Calculated properties

Compound	Case	Theory	Remark	Result
α-quartz SiO2(0001) with 9.7 geminal silanols per nm²	etch step (*O)2Si(OH)2 + HF(g) + NH3(g) → (*O)SiF(OH)2 + *OH + NH3(g) (HF breaking the Si-O back bond, with NH3 as the proton's relay), 1.44 nm² cell	r²SCAN+rVV10	-	equilibrium length of the newly formed Si-F bond in the optimized product structure 1.59 Å; equilibrium length of the newly formed O-H bond in the optimized product structure 0.97 Å
β-Si₃N₄(0001) with 6.0 × 10^14 cm⁻² NH₂ and 6.0 × 10^14 cm⁻² NH	etch step (*N)2(*NH)Si(NH2) + HF(g) → (*N)2(*NH)SiF + NH3(g) (HF replacing NH2, with a neighbouring group of the surface as the proton's relay), 1.50 nm² cell	r²SCAN+rVV10	-	equilibrium length of the newly formed Si-F bond in the optimized product structure 1.62 Å; equilibrium length of the newly formed N-H bond in the optimized product structure 1.01 Å
(111) face of silicon with all top-layer atoms singly terminated by CH₃	etch step (*Si)3Si(CH3) + HF(g) → (*Si)3SiF + CH4(g) (HF replacing CH3), 1.15 nm² cell	r²SCAN+rVV10	-	Si–F distance of the newly created bond at the product geometry 1.64 Å
a-Si₂N₂O (1.7 NH₂ nm⁻², 3.4 OH nm⁻², 3.4 NH nm⁻²)	etch step (*NH)2(*O)Si(OH) + HF(g) + HF(g) → (*NH)2(*O)SiF + HF(g) + H2O(g) (HF replacing OH, with a second HF as the proton's relay), at the Si that starts bonded to O at 1.62, O at 1.66, N at 1.70 and N at 1.73 Å, whose 1.62 Å bond breaks, 1.18 nm² cell	r²SCAN+rVV10	its edge-sharing tetrahedra may be unusually reactive; one patch of a glass that a learned potential made; one site of one small amorphous model; the surface is metastable, as it has a lower form	Si–F distance of the newly created bond at the product geometry 1.59 Å
Si₀.₅Ge₀.₅(100)(2×1) with one H per dimer atom	etch step (*Ge)(*GeH)(*Si)SiH + HF(g) → (*Ge)(*Si)SiHF + *GeH2 (HF breaking the Si-Ge dimer bond), at a site where one Si atom starts bonded to H at 1.49, Si at 2.36, Ge at 2.40, Ge at 2.45 Å, 1.22 nm² cell	r²SCAN+rVV10	one random arrangement of the alloy	equilibrium length of the newly formed Si-F bond in the optimized product structure 1.61 Å; equilibrium length of the newly formed Ge-H bond in the optimized product structure 1.53 Å